Calculated properties

crystal, space group, method, shear modulus of elasticity [GPa], elastic modulus (E) [GPa]
InSnSe3, "R-3, #148", r2SCAN+rVV10, 16, 41